Compound	Symmetry	Case	Theory	Remark	Result
hydroxylated MgO(111), with 13.1 bridging OH per nm²	-	band of the O-H stretch of weakly hydrogen-bonded OH bonded to three Mg (3 modes per cell) at the reacting site after the step O-H* + HfCl4 → O-HfCl3* + HCl, 0.9 nm² cell	rev-vdW-DF2	not checked against measurements; the product may have lower forms	infrared intensity (per cell, field normal to the surface) 260 km/mol
Al3 Sc1	Pm-3m	P replacing Al (P_Al)	r²SCAN	not checked against measurements	formation energy relative to that of P's most stable site (extreme Al-rich limit, where a native defect costs no energy) 0.00 eV; formation energy relative to that of P's most stable site (extreme Sc-rich limit, where a native defect costs no energy) 0.00 eV; formation energy relative to that of P's most stable site (chemical potentials midway between their two extremes) 0.00 eV